Simulation summary

Calculations on tetragonal SnCs₄Te₄(310) (space group I4̄2m, No. 121) with r2SCAN+rVV10 yield an E_surf of 0.09 J m-2.

With r2SCAN+rVV10, we obtain for tetragonal CuLi₃Te₂(201) (space group P4̄m2, No. 115) an E_surf of 0.39 J m-2.

With r²SCAN, we obtain for the (111) surface of TiW2Fe (space group Fm-3m) an E_surf of 2.66 J m-2.

With r²SCAN, we obtain for the (3-1-21) surface of LiSiBO4 (space group R3) an E_surf of 1.26 J m-2.

Calculations on the (12-32) surface of BeB12N2 (space group R-3m) with r²SCAN (remark: may be polar) yield an E_surf of 3.44 J m-2.

Calculations on the (201) surface of FrMoO3F (space group P4bm) with r2SCAN+rVV10 yield an E_surf of 0.43 J m-2.

Calculations on orthorhombic V₈La₄Li₆NaO₂₄(001) (space group Pmm2, No. 25) with r²SCAN yield an E_surf of 0.98 J m-2.

With r²SCAN, we obtain for orthorhombic TcMg₂O₄(100) (space group Imm2, No. 44) an E_surf of 1.77 J m-2.

Calculations on monoclinic Pd₂CoCa₂Si(100) (space group C2/m, No. 12) (spin polarisation off) with GGA-PBEsol yield an E_surf of 1.18 J m-2.

With r²SCAN, we obtain for the (10-12) surface of Cr2Zn (space group P-3m1) an E_surf of 1.72 J m-2.

With r²SCAN, we obtain for tetragonal BeMn₂Si₃(110) (space group P4mm, No. 99) (spin polarisation off) an E_surf of 2.17 J m-2.

With r²SCAN, we obtain for tetragonal ZnHgAg₂Cl₄(310) (space group I4̄2m, No. 121) an E_surf of 0.00 J m-2.